Computed values

A Ru(Zn) center in MgZnSe2 [P-4m2] (ordered alloy) was studied in DD-RSH-CAM, where its nearest-neighbour Ru–Se distance, charge state +2 equals 2.35 angstrom, its displacement of Ru from the lattice site in charge state +2 equals 0.01 angstrom, its nearest-neighbour Ru–Se distance, charge state +1 equals 2.52 angstrom, its displacement of Ru from the lattice site in charge state +1 equals 0.01 angstrom, its nearest-neighbour Ru–Se distance, charge state 0 equals 2.56 angstrom and its displacement of Ru from the lattice site in charge state 0 equals 0.00 angstrom.